Simulation summary

Compound & System & Theory & Remark & E$_{ads}$ (negative for stable adsorption) [eV] \\
\hline
atomic S adsorbed on α-cristobalite SiO2(101) with 4.9 single silanols per nm² & coverage 0.61 per nm² & HSE06-D3//r2SCAN+rVV10 & the same calculation in r2SCAN+rVV10 missed its lab check; at best metastable, as a reacted form is lower in r2SCAN+rVV10; a bond of the surface opens & -0.87 \\
H$_{2}$ adsorbate on a fluorinated α-Al$_{2}$O$_{3}$(0001) slab, 15.3 bridging F atoms/nm² & molecularly adsorbed at 0.73 per nm² & HSE06-D3//r2SCAN+rVV10 & not checked against measurements & -0.06 \\